crystal	system	functional	remark	energy of the heaped or upright form less the flat-lying form [eV]
Zn ad-cluster of 6 atoms on Si(111) with full H termination, one H to each top Si atom	unreacted adsorbed state	rev-vdW-DF2	the same calculation in r2SCAN+rVV10 missed its lab check; a larger cell may hold a lower, longer shape; rests on an intact structure that is metastable against reacting with the surface	0.01
4-atom Zn cluster on the bare α-Al2O3(0001) surface	unreacted adsorbed state	HSE06+D3(BJ)//r2SCAN+rVV10	the same calculation in r2SCAN+rVV10 missed its lab check; the flat form isn't level	-0.16
Cu_3 adsorbed on the (2×2) O(hcp)/Ru(0001) surface at 0.25 ML O coverage	unreacted adsorbed state	RPBE	the same calculation in r2SCAN+rVV10 missed its lab check	0.64
adsorbed platinum cluster of 2 atoms on graphene	unreacted adsorbed state	rev-vdW-DF2	the same calculation in r2SCAN+rVV10 missed its lab check	-0.16